Calculated properties

| Crystal | System | Method | Remark | Result |
|---|---|---|---|---|
| attack by OH⁻(aq) on the SiON model cluster Si(OSiH₃)₃-NHSiH₃ with rupture of the Si–N bond | plus 3 explicit H2O, etchant conc. 1 M, proceeding associatively | PBE0-D3(BJ)/SMD//B3LYP-D4 | this method missed its lab check; ωB97M-V's Si-N barriers are far below those from measured etch rates | Gibbs free energy barrier at 25 °C (largest rise from the reactants or any preceding minimum) 48.9 kJ mol⁻¹; log10 of the reaction rate per bond in 1/s from the Eyring equation at 25 °C with 1 M etchant 4.2 |
| reaction of the SiO₂ model cluster Si(OSiH₃)₃-OH with two molecules of HF in water that breaks the Si–O bond | associative route in 1 M pre-associated etchant with 3 extra explicit solvent waters, an alternative to the lowest-lying route located | r²SCAN-D4/SMD//B3LYP-D4 | this method missed its lab check | Gibbs free energy barrier at 25 °C (largest rise from the reactants or any preceding minimum) 60.8 kJ mol⁻¹ |
| HF-induced splitting of GeHF₂-SiH₃ (SiGe model cluster) at its Ge–Si bond under aqueous conditions | direct mechanism with no adduct intermediate, 3 additional explicit waters, etchant concentration 1 mol/L | DLPNO-CCSD(T)/CBS//B3LYP-D4 plus ωB97M-V/SMD solvation | this method missed its lab check; ωB97M-V's barriers for Ge and SiGe are far above those from measured etch rates | Gibbs free energy barrier at 25 °C (largest rise from the reactants or any preceding minimum) 206.3 kJ mol⁻¹; log10 of the reaction rate per bond in 1/s from the Eyring equation at 25 °C with 1 M etchant -23.3 |
| H₃PO₄-induced splitting of GaCl₂(H₂O)-AsH₂ (GaAs model cluster) at its Ga–As bond under aqueous conditions | pathway with the entering group first bound to the metal, at 1 M etchant with 3 more explicit waters | LC-ωPBE-D3(BJ)/SMD//B3LYP-D4 | this method missed its lab check; the metal has fewer neighbors than in many solids, so may react far more easily than its film; the metal may hold too few waters; ωB97M-V's barriers on metals are below measured ones | Gibbs free energy barrier at 25 °C (largest rise from the reactants or any preceding minimum) 46.0 kJ mol⁻¹; log10 of the reaction rate per bond in 1/s from the Eyring equation at 25 °C with 1 M etchant 4.7 |
| Si–Si bond rupture in aqueous medium with HF₂⁻ as the etching species (silicon represented by the cluster Si(SiH₃)₃–SiH₃) | 3 extra explicit H2O, [etchant] = 1 M, associative alternative to the lowest pathway found | ωB97M-V/SMD//B3LYP-D4 | this method missed its lab check | Gibbs free energy barrier at 25 °C (largest rise from the reactants or any preceding minimum) 135.3 kJ mol⁻¹ |
| OH⁻-mediated Si–O bond scission in the SiO₂ model cluster Si(OH)₂F-OSi(OH)₃ in water | plus 4 explicit H2O, etchant conc. 1 M, proceeding associatively | r²SCAN-D4/SMD//B3LYP-D4 | this method missed its lab check | Gibbs free energy barrier at 25 °C (largest rise from the reactants or any preceding minimum) 37.6 kJ mol⁻¹; log10 of the reaction rate per bond in 1/s from the Eyring equation at 25 °C with 1 M etchant 6.2 |
| Si–N acid hydrolysis with H₃O⁺(aq) at Si(OH)₂-NH in cyclo-Si(OH)₂NH(SiH₂NH)₃ (Si3N4 cluster model) | plus 3 explicit H2O, etchant conc. 1 M, proceeding associatively | r²SCAN-D4/SMD//B3LYP-D4 | this method missed its lab check; ωB97M-V's Si-N barriers are far below those from measured etch rates | Gibbs free energy barrier at 25 °C (largest rise from the reactants or any preceding minimum) 41.0 kJ mol⁻¹; log10 of the reaction rate per bond in 1/s from the Eyring equation at 25 °C with 1 M etchant 5.6 |
| SiH₂(SiH₃)-SiH₃ + ClO⁻ reaction in water (Si–Si bond oxidation, silicon cluster model) | +3 explicit H2O, 1 M etchant, 1-step oxidation, alternative to the lowest route found | ωB97M-V/C-PCM//B3LYP-D4 | this method missed its lab check | Gibbs free energy barrier at 25 °C (largest rise from the reactants or any preceding minimum) 58.9 kJ mol⁻¹ |
| acid-mediated hydrolysis of the silicon–chlorine bond by aqueous H₃O⁺ on a halogen-etched silicon surface modeled as a SiH₂(SiH₃)–Cl cluster | plus 3 explicit H2O, etchant conc. 1 M, proceeding associatively | r²SCAN-D4/SMD//B3LYP-D4 | this method missed its lab check; probably too high, as the hydronium must stay beside the bond | Gibbs free energy barrier at 25 °C (largest rise from the reactants or any preceding minimum) 59.8 kJ mol⁻¹; log10 of the reaction rate per bond in 1/s from the Eyring equation at 25 °C with 1 M etchant 2.3 |
| HF₂⁻-mediated Si–O bond scission in the SiO₂ model cluster Si(OH)₃-OSi(OH)₃ in water | no further explicit waters, etchant at 1 mol/L, associative path | PBE0-D3(BJ)/SMD//B3LYP-D4 | this method missed its lab check; with so few waters the separated reactants lie too high, so the etchant seems too reactive | Gibbs free energy barrier at 25 °C (largest rise from the reactants or any preceding minimum) 47.6 kJ mol⁻¹; log10 of the reaction rate per bond in 1/s from the Eyring equation at 25 °C with 1 M etchant 4.4 |
| the aqueous cleavage of the Sc-O bond of Sc(OH)F(H2O)-OSc(OH)2(H2O) (a cluster model of Sc2O3) by water | 3 further explicit waters, in pure water, hydrolysis | ωB97M-V/SMD//B3LYP-D4 | this method missed its lab check; the metal has fewer neighbors than in many solids, so may react far more easily than its film; the metal may hold too few waters; ωB97M-V's barriers on metals are below measured ones; forms with a further bridge, which can be much lower, were left out | Gibbs free energy barrier at 25 °C (largest rise from the reactants or any preceding minimum) 47.5 kJ mol⁻¹; base-10 logarithm of the per-bond Eyring rate (s⁻¹) in neat water at 25 °C 4.5 |
| the aqueous oxidation of the Si-Si bond of Si(BH3⁻)(SiH3)(OH)-SiH3 (a cluster model of silicon with boron) by peracetic acid | 3 further explicit waters, etchant at 1 mol/L, one-step oxidation | PBE0-D3(BJ)/SMD//B3LYP-D4 | this method missed its lab check | Gibbs free energy barrier at 25 °C (largest rise from the reactants or any preceding minimum) 92.1 kJ mol⁻¹; log10 of the reaction rate per bond in 1/s from the Eyring equation at 25 °C with 1 M etchant -3.4 |
| OH⁻-mediated Ge–Si bond scission in the SiGe model cluster GeH₂(OH)-SiH₃ in water | plus 3 explicit H2O, etchant conc. 1 M, proceeding associatively | PBE0-D3(BJ)/SMD//B3LYP-D4 | this method missed its lab check; ωB97M-V's barriers for Ge and SiGe are far above those from measured etch rates | Gibbs free energy barrier at 25 °C (largest rise from the reactants or any preceding minimum) 90.6 kJ mol⁻¹; log10 of the reaction rate per bond in 1/s from the Eyring equation at 25 °C with 1 M etchant -3.1 |
| reaction of the TiO₂ model cluster Ti(OH)₃-OTi(OH)₃ with two molecules of HF in water that breaks the Ti–O bond | 3 extra explicit H2O, [etchant] = 1 M (pre-associated), not the lowest path found, metal first coordinates the incoming group | r²SCAN-D4/SMD//B3LYP-D4 | this method missed its lab check; the metal has fewer neighbors than in many solids, so may react far more easily than its film; the metal may hold too few waters; ωB97M-V's barriers on metals are below measured ones; forms with a further bridge, which can be much lower, were left out | Gibbs free energy barrier at 25 °C (largest rise from the reactants or any preceding minimum) 40.1 kJ mol⁻¹ |
| neutral aqueous hydrolysis of SiF₃–OSiF₃ (a cluster mimicking SiO₂) at the Si–O bond | pure water, 3 explicit water molecules added, via the associative pathway | PBE0-D3(BJ)/SMD//B3LYP-D4 | this method missed its lab check | free energy of activation ΔG_act (25 °C, max. rise from reactants or any prior minimum, even off-path) 24.2 kJ mol⁻¹; base-10 logarithm of the per-bond Eyring rate (s⁻¹) in neat water at 25 °C 8.6 |
| the aqueous cleavage of the Ge-Ge bond of Ge(GeH3)(SiH3)(OH)-GeH3 (a cluster model of SiGe) by water | 3 further explicit waters, in pure water, an alternative to the lowest path found, direct path with no adduct | ωB97M-V/SMD//B3LYP-D4 | this method missed its lab check; rough, as a constrained structure stands in for a saddle; ωB97M-V's barriers for Ge and SiGe are far above those from measured etch rates | Gibbs free energy barrier at 25 °C (largest rise from the reactants or any preceding minimum) 145.7 kJ mol⁻¹ |
| aqueous cleavage of the Si-O bond of SiF3-OSi(CH3)3 (a cluster model of a silylated oxide or low-k film) by water (helped by H3PO4) | plus 3 explicit H2O, etchant conc. 1 M, proceeding associatively | LC-ωPBE-D3(BJ)/SMD//B3LYP-D4 | this method missed its lab check | Gibbs free energy barrier at 25 °C (largest rise from the reactants or any preceding minimum) 58.7 kJ mol⁻¹; log10 of the reaction rate per bond in 1/s from the Eyring equation at 25 °C with 1 M etchant 2.5 |
| oxidation of the Si-Si bond in the silicon cluster model SiH₂(OH)-SiH₂F by H₂O₂ in aqueous solution | 3 additional explicit water molecules, 1 M etchant, stepwise oxidation | DLPNO-CCSD(T)/CBS//B3LYP-D4 plus ωB97M-V/SMD solvation | this method missed its lab check | Gibbs free energy barrier at 25 °C (largest rise from the reactants or any preceding minimum) 72.0 kJ mol⁻¹; log10 of the reaction rate per bond in 1/s from the Eyring equation at 25 °C with 1 M etchant 0.2 |
| neutral aqueous hydrolysis of Zr(OH)₃–OZr(OH)₃ (a cluster mimicking ZrO₂) at the Zr–O bond | hydrolytic cleavage in neat water with 3 additional explicit waters | LC-ωPBE-D3(BJ)/SMD//B3LYP-D4 | this method missed its lab check; the metal has fewer neighbors than in many solids, so may react far more easily than its film; the metal may hold too few waters; ωB97M-V's barriers on metals are below measured ones; forms with a further bridge, which can be much lower, were left out | Gibbs free energy barrier at 25 °C (largest rise from the reactants or any preceding minimum) 54.3 kJ mol⁻¹; base-10 logarithm of the per-bond Eyring rate (s⁻¹) in neat water at 25 °C 3.3 |
| wet-etch step in which aqueous OH⁻ breaks the Ge-H bond of SiGe (modeled as the cluster GeH₂(SiH₃)-H) | plus 3 explicit H2O, etchant conc. 1 M, proceeding directly with no adduct on a path other than the lowest found | DLPNO-CCSD(T)/CBS//B3LYP-D4 plus ωB97M-V/SMD solvation | this method missed its lab check; ωB97M-V's barriers for Ge and SiGe are far above those from measured etch rates | Gibbs free energy barrier at 25 °C (largest rise from the reactants or any preceding minimum) 147.6 kJ mol⁻¹ |
| Si–Si bond rupture in aqueous medium with H₂F₃⁻ as the etching species (silicon represented by the cluster Si(SiH₃)F₂–SiH₃) | plus 3 explicit H2O, etchant conc. 1 M, proceeding associatively | r²SCAN-D4/SMD//B3LYP-D4 | this method missed its lab check; rough, as its top isn't a saddle | Gibbs free energy barrier at 25 °C (largest rise from the reactants or any preceding minimum) 66.2 kJ mol⁻¹; log10 of the reaction rate per bond in 1/s from the Eyring equation at 25 °C with 1 M etchant 1.2 |
| Si–O bond cleavage in the low-k organosilicate cluster model Si(OSiH₃)₂(CH₃)–OSiH₃ by HF with HCl in aqueous solution | associative reaction path, 1 M etchant as a preformed complex, 3 added explicit waters | LC-ωPBE-D3(BJ)/SMD//B3LYP-D4 | this method missed its lab check | Gibbs free energy barrier at 25 °C (largest rise from the reactants or any preceding minimum) 81.5 kJ mol⁻¹; per-bond log10 TST rate (rate in s⁻¹) for 1 M preassociated etchant at T = 25 °C -1.5 |
| Ge–O bond breaking by H₃PO₄(aq) in the oxide of SiGe modeled as a Ge(OH)₃-OSi(OH)₃ cluster | plus 3 explicit H2O, etchant conc. 1 M, proceeding associatively | LC-ωPBE-D3(BJ)/SMD//B3LYP-D4 | this method missed its lab check | Gibbs free energy barrier at 25 °C (largest rise from the reactants or any preceding minimum) 41.9 kJ mol⁻¹; log10 of the reaction rate per bond in 1/s from the Eyring equation at 25 °C with 1 M etchant 5.4 |
| oxidation of the In–P bond in the InP cluster model InCl₂(H₂O)-PH₂ by H₂O₂ in aqueous solution | 3 additional explicit water molecules, 1 M etchant, stepwise oxidation | ωB97M-V/C-PCM//B3LYP-D4 | this method missed its lab check; probably too high, as this functional overestimates saddles with a long O-O bond; the metal has fewer neighbors than in many solids, so may react far more easily than its film; the metal may hold too few waters; ωB97M-V's barriers on metals are below measured ones | Gibbs free energy barrier at 25 °C (largest rise from the reactants or any preceding minimum) 93.4 kJ mol⁻¹; log10 of the reaction rate per bond in 1/s from the Eyring equation at 25 °C with 1 M etchant -3.6 |